Relaxed structures from a DFT study of Ni at the coincidence interface of Ru(0001) with TiN(001)

They can include metastable forms and reference structures, such as a clean host or a free molecule. Learned potentials proposed many of the starting structures, and made any amorphous part.

A periodic cell (N44NiRu95Ti44), relaxed in r2SCAN with the first 38 atoms held:
184
Lattice="-2.7043 9.368 0 -10.8172 0 0 -0.429 -0.5017 21.4518" pbc="T T T"
Ti -2.168 0.465 18.149
N -4.201 0.799 18.135
Ti -6.295 1.341 18.107
N -8.354 1.766 18.148
Ti -3.885 2.95 18.144
N -5.932 3.42 18.097
Ti -7.97 3.885 18.119
Ti -5.561 5.494 18.135
N -7.658 6.037 18.132
Ti -9.691 6.379 18.146
N -5.207 7.596 18.126
Ti -7.274 8.098 18.121
N -9.36 8.602 18.129
N -10.891 -0.011 18.208
Ti -10.409 2.086 18.245
N -1.807 2.53 18.185
N -10.05 4.297 18.181
Ti -12.274 4.745 18.24
N -3.506 5.061 18.154
N -11.797 6.827 18.204
Ti -3.165 7.312 18.187
Ti -11.395 8.887 18.195
Ru -6.598 -0.209 20.249
Ru -7.976 2.171 20.239
Ru -5.228 7.061 20.241
Ru -3.906 0.036 20.282
Ru -2.406 2.287 20.295
Ru -9.383 4.516 20.277
Ru -3.836 4.66 20.254
Ru -7.951 6.779 20.281
Ru -1.024 -0.087 20.388
Ru -5.298 2.245 20.419
Ru -6.622 4.506 20.42
Ru -10.725 6.883 20.445
Ru -9.309 -0.116 20.604
Ru -13.286 6.917 20.571
Ru -10.657 2.24 20.667
Ru -11.979 4.565 20.661
Ru -4.797 1.176 0.989
Ru -2.085 1.177 1.029
Ru -6.16 3.499 1.039
Ru -3.444 3.531 1.042
Ru -7.501 5.834 1.023
Ru -4.798 5.892 1.011
Ru -8.838 8.176 0.999
Ru -6.152 8.232 0.955
Ru -7.471 1.171 1.071
Ru -8.828 3.532 1.124
Ru -3.463 8.205 1.062
Ru -10.22 1.185 1.207
Ru -11.591 3.516 1.203
Ru -10.182 5.878 1.15
Ru -2.122 5.864 1.153
Ru -11.557 8.216 1.192
Ru -6.137 0.394 3.171
Ru -3.446 0.398 3.174
Ru -0.767 0.39 3.238
Ru -7.497 2.735 3.199
Ru -4.793 2.739 3.185
Ru -2.123 2.723 3.218
Ru -8.847 5.086 3.2
Ru -6.138 5.089 3.183
Ru -3.469 5.076 3.196
Ru -10.203 7.432 3.231
Ru -7.489 7.43 3.162
Ru -4.811 7.429 3.188
Ru -8.853 0.411 3.259
Ru -10.208 2.753 3.269
Ru -11.565 5.096 3.265
Ru -12.932 7.431 3.261
Ru -7.511 1.182 5.342
Ru -4.783 1.187 5.304
Ru -6.148 3.526 5.3
Ru -7.507 5.865 5.3
Ru -4.78 5.886 5.343
Ru -8.856 8.207 5.302
Ru -6.135 8.225 5.322
Ru -10.227 1.188 5.394
Ru -2.086 1.183 5.39
Ru -11.577 3.527 5.38
Ru -8.871 3.533 5.363
Ru -3.429 3.54 5.372
Ru -10.216 5.875 5.372
Ru -2.107 5.878 5.382
Ru -11.576 8.222 5.394
Ru -3.456 8.217 5.392
Ru -7.489 7.419 7.35
Ru -6.15 0.398 7.371
Ru -7.533 2.741 7.409
Ru -4.775 2.758 7.413
Ru -8.862 5.097 7.432
Ru -6.141 5.117 7.37
Ru -3.441 0.408 7.508
Ru -2.096 2.721 7.549
Ru -11.552 5.119 7.52
Ru -3.458 5.088 7.523
Ru -10.236 7.444 7.489
Ru -8.878 0.442 7.551
Ru -0.74 0.388 7.602
Ru -10.208 2.786 7.552
Ru -12.918 7.442 7.567
Ru -4.823 7.431 7.553
Ru -6.168 3.555 9.35
Ni -7.503 5.88 9.326
Ru -4.869 1.226 9.445
Ru -8.823 8.224 9.399
Ru -7.414 1.205 9.551
Ru -11.515 3.62 9.595
Ru -2.016 5.876 9.593
Ru -6.302 8.18 9.625
Ru -10.176 1.358 9.741
Ru -8.75 3.612 9.707
Ru -4.967 5.823 9.715
Ru -10.156 5.954 9.739
Ru -3.43 8.059 9.728
Ru -2.105 1.038 9.761
Ru -3.478 3.449 9.751
Ru -11.546 8.331 9.762
Ti -7.676 5.964 11.691
Ti -4.14 0.791 11.813
N -6.321 1.274 11.793
N -3.797 3.04 11.848
Ti -5.842 3.353 11.775
N -8.065 3.815 11.805
Ti -3.43 5.156 11.848
N -5.513 5.565 11.815
N -9.757 6.333 11.836
N -7.229 8.104 11.772
Ti -9.433 8.579 11.803
Ti -10.853 0.004 11.878
N -2.102 0.506 11.875
Ti -8.429 1.735 11.851
N -10.463 2.068 11.868
Ti -1.746 2.607 11.867
Ti -10.147 4.232 11.879
N -12.186 4.681 11.893
Ti -11.823 6.76 11.889
N -3.106 7.302 11.859
Ti -5.145 7.638 11.854
N -11.468 8.87 11.87
N -4.208 0.856 13.911
Ti -6.297 1.291 13.922
N -8.384 1.705 13.94
Ti -3.827 2.992 13.939
N -5.931 3.413 13.889
Ti -8.01 3.862 13.909
Ti -5.56 5.519 13.909
N -7.645 5.963 13.868
Ti -9.726 6.381 13.933
N -5.189 7.672 13.938
Ti -7.283 8.068 13.905
N -9.362 8.513 13.909
N -10.841 0.004 13.967
Ti -2.116 0.46 13.96
Ti -10.476 2.102 13.98
N -1.741 2.565 13.969
N -10.104 4.254 13.965
Ti -12.197 4.692 13.989
N -3.464 5.124 13.951
N -11.824 6.81 13.965
Ti -3.099 7.275 13.977
Ti -11.46 8.91 13.963
Ti -4.206 0.824 16.017
N -6.296 1.291 16.029
Ti -8.387 1.724 16.049
N -3.841 2.978 16.045
Ti -5.926 3.409 16.003
N -8.016 3.851 16.029
N -5.563 5.537 16.029
Ti -7.647 5.999 16.013
Ti -5.191 7.641 16.039
N -7.282 8.096 16.024
Ti -9.367 8.56 16.027
Ti -10.841 0.019 16.077
N -2.117 0.429 16.061
N -10.477 2.138 16.103
Ti -1.744 2.586 16.091
Ti -10.111 4.245 16.086
N -12.19 4.688 16.109
Ti -3.474 5.113 16.06
N -9.736 6.399 16.051
Ti -11.823 6.802 16.074
N -3.096 7.242 16.086
N -11.462 8.953 16.082

A periodic cell (N44NiRu95Ti44), relaxed in r2SCAN with the first 38 atoms held:
184
Lattice="-2.7043 9.368 0 -10.8172 0 0 -0.429 -0.5017 21.4518" pbc="T T T"
Ti -2.168 0.465 18.149
N -4.201 0.799 18.135
Ti -6.295 1.341 18.107
N -8.354 1.766 18.148
Ti -3.885 2.95 18.144
N -5.932 3.42 18.097
Ti -7.97 3.885 18.119
Ti -5.561 5.494 18.135
N -7.658 6.037 18.132
Ti -9.691 6.379 18.146
N -5.207 7.596 18.126
Ti -7.274 8.098 18.121
N -9.36 8.602 18.129
N -10.891 -0.011 18.208
Ti -10.409 2.086 18.245
N -1.807 2.53 18.185
N -10.05 4.297 18.181
Ti -12.274 4.745 18.24
N -3.506 5.061 18.154
N -11.797 6.827 18.204
Ti -3.165 7.312 18.187
Ti -11.395 8.887 18.195
Ru -6.598 -0.209 20.249
Ru -7.976 2.171 20.239
Ru -5.228 7.061 20.241
Ru -3.906 0.036 20.282
Ru -2.406 2.287 20.295
Ru -9.383 4.516 20.277
Ru -3.836 4.66 20.254
Ru -7.951 6.779 20.281
Ru -1.024 -0.087 20.388
Ru -5.298 2.245 20.419
Ru -6.622 4.506 20.42
Ru -10.725 6.883 20.445
Ru -9.309 -0.116 20.604
Ru -13.286 6.917 20.571
Ru -10.657 2.24 20.667
Ru -11.979 4.565 20.661
Ru -4.788 1.171 0.985
Ru -2.076 1.172 1.026
Ru -3.432 3.525 1.037
Ru -7.494 5.829 1.013
Ru -4.787 5.886 1.009
Ru -8.829 8.17 1.003
Ru -6.145 8.226 0.957
Ru -7.461 1.163 1.067
Ru -8.818 3.526 1.122
Ru -6.148 3.498 1.051
Ru -3.453 8.2 1.063
Ru -10.209 1.181 1.208
Ru -11.579 3.511 1.205
Ru -10.171 5.87 1.153
Ru -2.113 5.858 1.156
Ru -11.548 8.212 1.189
Ru -6.12 0.383 3.177
Ru -3.427 0.385 3.172
Ru -0.748 0.378 3.238
Ru -7.479 2.724 3.188
Ru -4.774 2.727 3.181
Ru -2.103 2.711 3.216
Ru -8.832 5.074 3.212
Ru -6.119 5.076 3.182
Ru -3.449 5.065 3.207
Ru -10.184 7.424 3.225
Ru -7.472 7.419 3.165
Ru -4.793 7.417 3.176
Ru -8.835 0.401 3.26
Ru -10.187 2.742 3.272
Ru -11.546 5.085 3.266
Ru -12.912 7.42 3.262
Ru -7.488 1.169 5.347
Ru -4.755 1.168 5.301
Ru -6.124 3.502 5.305
Ru -7.477 5.846 5.292
Ru -4.753 5.873 5.343
Ru -8.833 8.19 5.306
Ru -6.105 8.209 5.324
Ru -10.196 1.169 5.399
Ru -2.057 1.17 5.388
Ru -11.549 3.512 5.38
Ru -8.835 3.509 5.363
Ru -3.401 3.52 5.359
Ru -10.188 5.865 5.376
Ru -2.081 5.86 5.384
Ru -11.551 8.208 5.392
Ru -3.423 8.198 5.392
Ru -6.124 0.379 7.377
Ru -7.475 2.729 7.417
Ru -4.751 2.74 7.394
Ru -8.845 5.061 7.444
Ru -6.086 5.058 7.36
Ru -7.459 7.406 7.352
Ru -3.397 0.391 7.492
Ru -2.065 2.708 7.547
Ru -10.17 2.762 7.542
Ru -11.517 5.092 7.517
Ru -3.427 5.059 7.537
Ru -10.21 7.431 7.493
Ru -4.781 7.412 7.535
Ru -8.835 0.428 7.567
Ru -0.704 0.357 7.598
Ru -12.881 7.417 7.579
Ni -6.105 3.51 9.327
Ru -7.43 5.846 9.344
Ru -4.81 1.183 9.422
Ru -8.785 8.184 9.412
Ru -7.361 1.223 9.59
Ru -11.463 3.581 9.586
Ru -1.989 5.82 9.604
Ru -6.262 8.203 9.603
Ru -10.135 1.321 9.72
Ru -3.471 3.433 9.73
Ru -8.693 3.591 9.739
Ru -4.887 5.776 9.689
Ru -3.397 8.023 9.741
Ru -2.052 1.028 9.762
Ru -10.133 5.932 9.768
Ru -11.496 8.323 9.752
Ti -5.931 3.398 11.694
Ti -4.156 0.812 11.812
N -6.355 1.297 11.781
N -3.833 3.056 11.83
N -8.079 3.82 11.822
N -5.527 5.575 11.802
Ti -7.735 6.047 11.764
Ti -5.157 7.638 11.847
N -7.254 8.132 11.789
Ti -9.449 8.597 11.808
Ti -10.874 0.022 11.874
N -2.116 0.521 11.87
Ti -8.451 1.728 11.859
N -10.483 2.083 11.867
Ti -1.762 2.627 11.855
Ti -10.16 4.229 11.878
N -12.216 4.707 11.886
Ti -3.448 5.148 11.859
N -9.788 6.352 11.856
Ti -11.847 6.783 11.898
N -3.124 7.315 11.865
N -11.484 8.882 11.873
N -4.225 0.874 13.905
Ti -6.31 1.319 13.911
N -8.4 1.714 13.945
Ti -3.855 2.998 13.919
N -5.945 3.424 13.861
Ti -8.027 3.868 13.912
Ti -5.576 5.52 13.902
N -7.658 5.975 13.894
Ti -9.75 6.387 13.948
N -5.203 7.681 13.935
Ti -7.293 8.098 13.922
N -9.378 8.53 13.915
N -10.855 0.015 13.967
Ti -2.129 0.473 13.954
Ti -10.493 2.113 13.981
N -1.76 2.577 13.963
N -10.121 4.263 13.967
Ti -12.209 4.702 13.987
N -3.481 5.131 13.95
N -11.841 6.82 13.969
Ti -3.115 7.287 13.979
Ti -11.474 8.919 13.97
Ti -4.213 0.832 16.013
N -6.303 1.298 16.025
N -3.849 2.983 16.039
Ti -5.932 3.417 16.004
N -8.022 3.854 16.029
N -5.57 5.541 16.028
Ti -7.652 6.007 16.012
Ti -5.196 7.644 16.039
N -7.288 8.104 16.03
Ti -9.374 8.567 16.031
Ti -10.852 0.027 16.077
N -2.125 0.434 16.059
Ti -8.394 1.726 16.051
N -10.486 2.143 16.103
Ti -1.753 2.591 16.09
Ti -10.12 4.246 16.089
N -12.199 4.692 16.109
Ti -3.483 5.113 16.056
N -9.744 6.404 16.056
Ti -11.831 6.809 16.074
N -3.104 7.247 16.086
N -11.47 8.958 16.085

A periodic cell (N44NiRu95Ti44), relaxed in r2SCAN with the first 38 atoms held:
184
Lattice="-2.7043 9.368 0 -10.8172 0 0 -0.429 -0.5017 21.4518" pbc="T T T"
Ti -2.168 0.465 18.149
N -4.201 0.799 18.135
Ti -6.295 1.341 18.107
N -8.354 1.766 18.148
Ti -3.885 2.95 18.144
N -5.932 3.42 18.097
Ti -7.97 3.885 18.119
Ti -5.561 5.494 18.135
N -7.658 6.037 18.132
Ti -9.691 6.379 18.146
N -5.207 7.596 18.126
Ti -7.274 8.098 18.121
N -9.36 8.602 18.129
N -10.891 -0.011 18.208
Ti -10.409 2.086 18.245
N -1.807 2.53 18.185
N -10.05 4.297 18.181
Ti -12.274 4.745 18.24
N -3.506 5.061 18.154
N -11.797 6.827 18.204
Ti -3.165 7.312 18.187
Ti -11.395 8.887 18.195
Ru -6.598 -0.209 20.249
Ru -7.976 2.171 20.239
Ru -5.228 7.061 20.241
Ru -3.906 0.036 20.282
Ru -2.406 2.287 20.295
Ru -9.383 4.516 20.277
Ru -3.836 4.66 20.254
Ru -7.951 6.779 20.281
Ru -1.024 -0.087 20.388
Ru -5.298 2.245 20.419
Ru -6.622 4.506 20.42
Ru -10.725 6.883 20.445
Ru -9.309 -0.116 20.604
Ru -13.286 6.917 20.571
Ru -10.657 2.24 20.667
Ru -11.979 4.565 20.661
Ru -4.802 1.179 0.989
Ru -2.095 1.179 1.03
Ru -6.168 3.503 1.041
Ru -3.454 3.533 1.044
Ru -7.511 5.835 1.01
Ru -4.807 5.894 1.017
Ru -8.847 8.179 1.01
Ru -6.163 8.234 0.956
Ru -7.478 1.175 1.067
Ru -8.838 3.538 1.128
Ru -2.133 5.864 1.149
Ru -3.471 8.21 1.061
Ru -10.23 1.186 1.208
Ru -11.602 3.516 1.202
Ru -10.189 5.879 1.151
Ru -11.569 8.221 1.187
Ru -6.151 0.399 3.167
Ru -3.463 0.403 3.186
Ru -0.785 0.397 3.244
Ru -7.513 2.743 3.192
Ru -4.809 2.745 3.187
Ru -2.139 2.729 3.22
Ru -8.865 5.09 3.211
Ru -6.154 5.094 3.187
Ru -3.487 5.082 3.199
Ru -10.217 7.439 3.214
Ru -7.503 7.436 3.17
Ru -4.83 7.436 3.173
Ru -8.874 0.415 3.263
Ru -10.225 2.758 3.269
Ru -11.584 5.099 3.26
Ru -12.952 7.437 3.256
Ru -7.535 1.196 5.327
Ru -4.808 1.196 5.307
Ru -6.168 3.531 5.303
Ru -7.529 5.878 5.294
Ru -8.884 8.213 5.305
Ru -6.157 8.231 5.331
Ru -10.254 1.197 5.397
Ru -2.121 1.193 5.397
Ru -11.604 3.535 5.381
Ru -8.892 3.538 5.361
Ru -3.455 3.542 5.376
Ru -10.247 5.887 5.362
Ru -4.8 5.905 5.357
Ru -2.131 5.883 5.376
Ru -11.606 8.227 5.381
Ru -3.48 8.228 5.393
Ru -6.185 0.403 7.344
Ru -7.554 2.751 7.399
Ru -4.809 2.759 7.444
Ru -8.924 5.098 7.428
Ru -6.152 5.119 7.363
Ru -10.26 7.459 7.446
Ru -7.537 7.463 7.368
Ru -8.91 0.449 7.543
Ru -3.493 0.413 7.546
Ru -11.584 5.127 7.523
Ru -3.482 5.091 7.523
Ru -4.849 7.455 7.539
Ru -0.783 0.4 7.606
Ru -2.126 2.733 7.567
Ru -10.249 2.799 7.555
Ru -12.943 7.458 7.558
Ru -7.525 5.889 9.333
Ni -8.924 8.252 9.339
Ru -6.216 3.592 9.356
Ru -7.472 1.237 9.512
Ru -4.952 1.188 9.501
Ru -11.541 3.662 9.635
Ru -2.056 5.906 9.576
Ru -10.241 1.347 9.737
Ru -3.53 3.446 9.743
Ru -8.776 3.591 9.709
Ru -4.935 5.84 9.726
Ru -10.172 5.977 9.744
Ru -3.422 8.119 9.713
Ru -6.451 8.209 9.706
Ru -11.565 8.333 9.736
Ru -2.146 1.029 9.773
Ti -9.374 8.536 11.718
Ti -4.123 0.793 11.836
N -6.274 1.263 11.754
Ti -8.409 1.717 11.837
Ti -5.822 3.342 11.769
N -8.051 3.797 11.811
N -5.482 5.568 11.824
Ti -7.642 5.991 11.773
N -9.735 6.345 11.836
Ti -5.115 7.649 11.848
N -7.205 8.095 11.808
Ti -10.82 -0.012 11.889
N -2.08 0.497 11.879
N -10.445 2.055 11.867
Ti -1.734 2.589 11.863
N -3.78 3.04 11.852
Ti -10.123 4.235 11.878
N -12.163 4.66 11.874
Ti -3.408 5.153 11.859
Ti -11.807 6.762 11.887
N -3.079 7.294 11.862
N -11.435 8.859 11.856
N -4.192 0.855 13.919
Ti -6.284 1.272 13.909
N -8.364 1.694 13.931
Ti -3.815 2.992 13.943
N -5.916 3.406 13.888
Ti -7.993 3.847 13.907
Ti -5.539 5.516 13.915
N -7.628 5.956 13.897
Ti -9.715 6.388 13.937
N -5.169 7.669 13.941
Ti -7.262 8.075 13.923
N -9.345 8.51 13.886
N -10.82 -0.002 13.97
Ti -2.099 0.456 13.961
Ti -10.459 2.097 13.975
N -1.726 2.56 13.968
N -10.089 4.25 13.963
Ti -12.178 4.679 13.982
N -3.446 5.119 13.953
N -11.807 6.806 13.962
Ti -3.083 7.271 13.981
Ti -11.427 8.906 13.952
Ti -4.199 0.824 16.017
N -6.288 1.287 16.024
Ti -8.378 1.721 16.046
N -3.833 2.976 16.046
Ti -5.918 3.404 16.005
N -8.008 3.846 16.029
N -5.554 5.535 16.033
Ti -7.64 5.994 16.011
Ti -5.182 7.641 16.043
N -7.274 8.094 16.03
Ti -9.361 8.558 16.028
Ti -10.829 0.016 16.076
N -2.108 0.427 16.063
N -10.469 2.136 16.101
Ti -1.735 2.582 16.092
Ti -10.103 4.243 16.086
N -12.182 4.685 16.106
Ti -3.465 5.111 16.06
N -9.729 6.397 16.053
Ti -11.813 6.8 16.069
N -3.087 7.239 16.088
N -11.452 8.95 16.077

A periodic cell (N44NiRu95Ti44), relaxed in r2SCAN with the first 38 atoms held:
184
Lattice="-2.7043 9.368 0 -10.8172 0 0 -0.429 -0.5017 21.4518" pbc="T T T"
Ti -2.168 0.465 18.149
N -4.201 0.799 18.135
Ti -6.295 1.341 18.107
N -8.354 1.766 18.148
Ti -3.885 2.95 18.144
N -5.932 3.42 18.097
Ti -7.97 3.885 18.119
Ti -5.561 5.494 18.135
N -7.658 6.037 18.132
Ti -9.691 6.379 18.146
N -5.207 7.596 18.126
Ti -7.274 8.098 18.121
N -9.36 8.602 18.129
N -10.891 -0.011 18.208
Ti -10.409 2.086 18.245
N -1.807 2.53 18.185
N -10.05 4.297 18.181
Ti -12.274 4.745 18.24
N -3.506 5.061 18.154
N -11.797 6.827 18.204
Ti -3.165 7.312 18.187
Ti -11.395 8.887 18.195
Ru -6.598 -0.209 20.249
Ru -7.976 2.171 20.239
Ru -5.228 7.061 20.241
Ru -3.906 0.036 20.282
Ru -2.406 2.287 20.295
Ru -9.383 4.516 20.277
Ru -3.836 4.66 20.254
Ru -7.951 6.779 20.281
Ru -1.024 -0.087 20.388
Ru -5.298 2.245 20.419
Ru -6.622 4.506 20.42
Ru -10.725 6.883 20.445
Ru -9.309 -0.116 20.604
Ru -13.286 6.917 20.571
Ru -10.657 2.24 20.667
Ru -11.979 4.565 20.661
Ru -4.78 1.173 0.996
Ru -2.066 1.172 1.022
Ru -6.145 3.494 1.042
Ru -3.425 3.523 1.031
Ru -7.486 5.829 1.019
Ru -4.781 5.884 1.011
Ru -8.822 8.167 0.997
Ru -6.138 8.224 0.953
Ru -7.455 1.161 1.07
Ru -8.81 3.522 1.123
Ru -3.447 8.199 1.061
Ru -10.2 1.178 1.208
Ru -11.573 3.51 1.207
Ru -10.165 5.87 1.151
Ru -2.102 5.858 1.157
Ru -11.539 8.21 1.189
Ru -6.107 0.379 3.166
Ru -3.412 0.382 3.164
Ru -0.731 0.373 3.235
Ru -7.466 2.719 3.196
Ru -4.759 2.723 3.183
Ru -2.088 2.708 3.224
Ru -8.818 5.073 3.204
Ru -6.106 5.075 3.18
Ru -3.436 5.062 3.191
Ru -10.171 7.421 3.228
Ru -7.459 7.417 3.17
Ru -4.776 7.412 3.175
Ru -8.819 0.394 3.262
Ru -10.174 2.737 3.273
Ru -11.53 5.082 3.267
Ru -12.894 7.416 3.264
Ru -7.461 1.158 5.348
Ru -4.737 1.158 5.302
Ru -6.106 3.493 5.293
Ru -7.463 5.844 5.291
Ru -4.724 5.869 5.343
Ru -8.816 8.19 5.309
Ru -6.082 8.197 5.31
Ru -10.172 1.162 5.399
Ru -2.029 1.166 5.375
Ru -11.528 3.506 5.381
Ru -8.814 3.505 5.363
Ru -3.383 3.522 5.357
Ru -10.171 5.866 5.38
Ru -2.055 5.854 5.384
Ru -11.523 8.199 5.405
Ru -3.398 8.194 5.391
Ru -6.068 5.073 7.341
Ru -6.084 0.384 7.388
Ru -3.373 0.381 7.43
Ru -7.471 2.701 7.429
Ru -4.708 2.708 7.387
Ru -8.83 5.058 7.44
Ru -7.436 7.402 7.352
Ru -10.141 2.75 7.538
Ru -2.043 2.694 7.548
Ru -11.493 5.083 7.524
Ru -3.401 5.056 7.522
Ru -10.169 7.436 7.529
Ru -4.741 7.411 7.528
Ru -8.799 0.418 7.573
Ru -0.674 0.353 7.593
Ru -12.85 7.398 7.591
Ru -6.069 3.525 9.332
Ru -7.412 5.825 9.337
Ni -4.708 1.153 9.357
Ru -8.72 8.236 9.449
Ru -11.439 3.556 9.578
Ru -1.968 5.79 9.624
Ru -6.197 8.18 9.557
Ru -2.04 1.038 9.743
Ru -7.241 1.22 9.676
Ru -10.111 1.294 9.708
Ru -3.452 3.396 9.728
Ru -4.875 5.816 9.705
Ru -3.352 8.03 9.741
Ru -8.696 3.572 9.752
Ru -10.082 5.936 9.759
Ru -11.463 8.31 9.758
Ti -4.214 0.824 11.733
N -6.383 1.29 11.806
N -3.848 3.043 11.829
Ti -5.92 3.39 11.762
N -8.102 3.82 11.832
N -5.535 5.591 11.811
Ti -7.751 6.046 11.759
Ti -5.176 7.658 11.846
N -7.296 8.139 11.773
Ti -9.469 8.585 11.826
Ti -10.895 0.037 11.874
N -2.146 0.528 11.856
Ti -8.474 1.722 11.864
N -10.504 2.091 11.865
Ti -1.777 2.623 11.864
Ti -10.179 4.232 11.889
N -12.232 4.717 11.873
Ti -3.461 5.152 11.851
N -9.799 6.352 11.86
Ti -11.863 6.792 11.898
N -3.14 7.328 11.87
N -11.504 8.884 11.881
Ti -2.155 0.473 13.942
N -4.24 0.874 13.879
Ti -6.33 1.312 13.925
Ti -3.862 2.989 13.927
N -5.958 3.428 13.889
Ti -8.037 3.868 13.913
N -3.492 5.133 13.949
Ti -5.586 5.534 13.906
N -7.669 5.979 13.895
N -5.219 7.691 13.929
Ti -7.305 8.114 13.913
N -9.394 8.53 13.924
N -10.873 0.02 13.968
N -8.416 1.715 13.95
Ti -10.504 2.119 13.985
N -1.773 2.578 13.963
N -10.134 4.265 13.97
Ti -12.226 4.711 13.984
Ti -9.759 6.383 13.954
N -11.854 6.823 13.969
Ti -3.129 7.294 13.977
Ti -11.49 8.92 13.972
Ti -4.22 0.832 16.012
N -6.308 1.297 16.028
N -3.854 2.983 16.041
Ti -5.937 3.421 16.005
N -8.029 3.856 16.032
N -5.575 5.544 16.029
Ti -7.656 6.011 16.015
Ti -5.203 7.647 16.036
N -7.295 8.106 16.028
Ti -9.38 8.564 16.034
Ti -10.861 0.03 16.078
N -2.133 0.435 16.056
Ti -8.4 1.725 16.053
N -10.493 2.144 16.105
Ti -1.762 2.59 16.085
Ti -10.126 4.248 16.089
N -12.205 4.693 16.107
Ti -3.487 5.115 16.057
N -9.75 6.405 16.058
Ti -11.839 6.811 16.075
N -3.11 7.248 16.087
N -11.477 8.959 16.086

A periodic cell (N44NiRu95Ti44), relaxed in r2SCAN with the first 38 atoms held:
184
Lattice="-2.7043 9.368 0 -10.8172 0 0 -0.429 -0.5017 21.4518" pbc="T T T"
Ti -2.168 0.465 18.149
N -4.201 0.799 18.135
Ti -6.295 1.341 18.107
N -8.354 1.766 18.148
Ti -3.885 2.95 18.144
N -5.932 3.42 18.097
Ti -7.97 3.885 18.119
Ti -5.561 5.494 18.135
N -7.658 6.037 18.132
Ti -9.691 6.379 18.146
N -5.207 7.596 18.126
Ti -7.274 8.098 18.121
N -9.36 8.602 18.129
N -10.891 -0.011 18.208
Ti -10.409 2.086 18.245
N -1.807 2.53 18.185
N -10.05 4.297 18.181
Ti -12.274 4.745 18.24
N -3.506 5.061 18.154
N -11.797 6.827 18.204
Ti -3.165 7.312 18.187
Ti -11.395 8.887 18.195
Ru -6.598 -0.209 20.249
Ru -7.976 2.171 20.239
Ru -5.228 7.061 20.241
Ru -3.906 0.036 20.282
Ru -2.406 2.287 20.295
Ru -9.383 4.516 20.277
Ru -3.836 4.66 20.254
Ru -7.951 6.779 20.281
Ru -1.024 -0.087 20.388
Ru -5.298 2.245 20.419
Ru -6.622 4.506 20.42
Ru -10.725 6.883 20.445
Ru -9.309 -0.116 20.604
Ru -13.286 6.917 20.571
Ru -10.657 2.24 20.667
Ru -11.979 4.565 20.661
Ru -4.814 1.174 0.988
Ru -2.103 1.177 1.028
Ru -6.174 3.498 1.04
Ru -3.463 3.528 1.046
Ru -7.518 5.833 1.012
Ru -4.816 5.889 1.018
Ru -8.852 8.174 0.998
Ru -6.17 8.23 0.958
Ru -7.487 1.17 1.076
Ru -8.841 3.534 1.12
Ru -2.144 5.859 1.145
Ru -3.48 8.205 1.057
Ru -10.243 1.182 1.2
Ru -11.613 3.511 1.199
Ru -10.199 5.878 1.154
Ru -11.575 8.214 1.186
Ru -8.888 0.409 3.243
Ru -6.163 0.392 3.171
Ru -3.481 0.397 3.173
Ru -0.805 0.39 3.235
Ru -7.525 2.735 3.188
Ru -4.826 2.736 3.195
Ru -2.157 2.722 3.223
Ru -8.877 5.086 3.2
Ru -6.169 5.086 3.186
Ru -3.504 5.074 3.197
Ru -10.234 7.431 3.22
Ru -7.517 7.428 3.172
Ru -4.848 7.427 3.175
Ru -10.245 2.75 3.266
Ru -11.601 5.092 3.256
Ru -12.968 7.428 3.252
Ru -7.562 1.175 5.324
Ru -4.829 1.187 5.317
Ru -8.913 3.533 5.336
Ru -6.189 3.521 5.306
Ru -7.545 5.864 5.298
Ru -8.903 8.204 5.296
Ru -6.176 8.234 5.339
Ru -10.287 1.184 5.378
Ru -2.144 1.182 5.397
Ru -11.63 3.523 5.377
Ru -3.486 3.533 5.38
Ru -10.266 5.875 5.361
Ru -4.827 5.888 5.356
Ru -2.159 5.874 5.369
Ru -11.633 8.216 5.368
Ru -3.505 8.216 5.385
Ru -6.229 0.409 7.365
Ru -7.592 2.727 7.357
Ru -8.941 5.08 7.412
Ru -6.185 5.095 7.392
Ru -10.32 7.436 7.448
Ru -7.54 7.44 7.355
Ru -8.942 0.428 7.467
Ru -4.846 2.743 7.475
Ru -10.274 2.784 7.54
Ru -11.615 5.115 7.507
Ru -3.51 5.081 7.534
Ru -4.875 7.436 7.542
Ru -3.521 0.419 7.553
Ru -0.816 0.386 7.599
Ru -2.164 2.718 7.567
Ru -12.975 7.44 7.555
Ru -7.582 5.901 9.334
Ni -7.597 1.217 9.396
Ru -6.29 3.512 9.387
Ru -8.927 8.217 9.358
Ru -5.086 1.198 9.562
Ru -11.589 3.621 9.608
Ru -8.846 3.585 9.641
Ru -2.058 5.904 9.587
Ru -10.243 1.318 9.708
Ru -4.993 5.813 9.717
Ru -3.462 8.098 9.71
Ru -6.389 8.204 9.69
Ru -11.588 8.33 9.745
Ru -2.143 1.056 9.764
Ru -3.555 3.429 9.761
Ru -10.197 5.914 9.769
Ti -4.091 0.804 11.845
N -6.208 1.286 11.834
Ti -8.348 1.717 11.781
Ti -5.801 3.374 11.793
N -8.025 3.802 11.786
N -5.478 5.578 11.832
Ti -7.627 6.008 11.771
N -9.731 6.336 11.841
N -7.178 8.116 11.814
Ti -9.366 8.625 11.765
N -11.412 8.887 11.85
Ti -10.805 -0.004 11.883
N -2.06 0.507 11.885
N -10.414 2.054 11.853
Ti -1.717 2.598 11.871
N -3.758 3.052 11.859
Ti -10.106 4.216 11.87
N -12.153 4.666 11.884
Ti -3.402 5.16 11.855
Ti -11.788 6.767 11.882
N -3.071 7.301 11.857
Ti -5.104 7.652 11.864
N -4.167 0.862 13.928
Ti -6.26 1.295 13.935
N -8.347 1.704 13.912
Ti -3.797 3.002 13.947
N -5.9 3.419 13.897
Ti -7.983 3.845 13.9
Ti -5.53 5.529 13.927
N -7.621 5.962 13.898
Ti -9.703 6.388 13.925
N -5.156 7.677 13.948
Ti -7.255 8.082 13.925
N -9.329 8.515 13.908
N -10.803 0.006 13.965
Ti -2.077 0.461 13.971
Ti -10.431 2.1 13.964
N -1.707 2.564 13.971
N -10.074 4.252 13.958
Ti -12.166 4.685 13.982
N -3.434 5.128 13.954
N -11.795 6.814 13.961
Ti -3.066 7.273 13.978
Ti -11.417 8.923 13.951
Ti -4.188 0.827 16.022
N -6.28 1.291 16.035
Ti -8.368 1.725 16.043
N -3.824 2.981 16.049
Ti -5.912 3.412 16.008
N -8.002 3.849 16.029
N -5.548 5.539 16.037
Ti -7.636 5.995 16.013
Ti -5.174 7.644 16.046
N -7.267 8.097 16.033
Ti -9.357 8.56 16.034
Ti -10.82 0.019 16.075
N -2.099 0.43 16.066
N -10.46 2.139 16.098
Ti -1.724 2.586 16.091
Ti -10.097 4.244 16.085
N -12.174 4.688 16.107
Ti -3.457 5.115 16.061
N -9.724 6.399 16.051
Ti -11.805 6.803 16.07
N -3.079 7.243 16.087
N -11.446 8.954 16.078
